crystal & symmetry & theory & result \\
\hline
Fe$_5$Co$_6$Pt & Pmmm, No. 47 & EAM (force field) & shear modulus (Hill average) 73.47 GPa; Young's modulus (Hill average) 197.0 GPa; Poisson's ratio (Hill average) 0.341; longitudinal speed of sound in a polycrystal 5.493 km/s; transverse speed of sound in a polycrystal 2.701 km/s; elastic Debye temperature 401.5 K \\
Ga$_4$Al$_3$As$_7$ & R3m, No. 160 & PET-MAD-S 1.6 (machine-learned potential) & shear modulus (Hill average) 40.03 GPa; Young's modulus (Hill average) 99.84 GPa; Poisson's ratio (Hill average) 0.247; Vickers hardness (empirical estimate) 6.045 GPa; longitudinal speed of sound in a polycrystal 5.095 km/s; transverse speed of sound in a polycrystal 2.954 km/s \\
Pb2NI & R-3m & SevenNet-0 (machine-learned potential) & shear modulus (Hill average) 10.18 GPa; Young's modulus (Hill average) 28.53 GPa; elastic constant C11 58.56 GPa; elastic constant C12 42.16 GPa; elastic constant C13 38.76 GPa; elastic constant C33 78.43 GPa \\
Pt$_2$LaZn & P4/mmm, No. 123 & PET-OMat-S (machine-learned potential) & shear modulus (Hill average) 23.05 GPa; Young's modulus (Hill average) 64.40 GPa; elastic constant C11 109.2 GPa; elastic constant C12 93.51 GPa; elastic constant C13 88.96 GPa; elastic constant C33 207.6 GPa \\